## intermetallic Ti4CoBe3(12-38) surface (space group R-3m)
r2SCAN results
surface formation energy: 2.54 J m⁻²

## Cs2LaNdSe4 (cesium lanthanum neodymium selenide) (space group P2/m), (111) face
r2SCAN+rVV10 results
surface formation energy: 0.41 J m⁻²

## LaY2Si2Te(001) surface (space group Pmmn)
r2SCAN results
surface formation energy: 0.20 J m⁻²

## Lu2MnMo2O12 (space group Pbcn), (100) surface
r2SCAN results
surface formation energy: 0.41 J m⁻²

## Li16Zn8Al16Se37S2(011) surface (space group P1)
r2SCAN+rVV10 results
remark: may be polar
surface formation energy: 0.72 J m⁻²

## Cu3Pt2Ta2O12 (copper platinum tantalum oxide) (space group Pn-3), (100) face
r2SCAN+U results
surface formation energy: 1.45 J m⁻²

## LaPd3Si (lanthanum palladium silicide) (space group P4mm), (100) face
r2SCAN results
surface formation energy: 1.35 J m⁻²

## TaW3B4 (tantalum tungsten boride) (space group Pmm2), (112) face
r2SCAN results
surface formation energy: 2.95 J m⁻²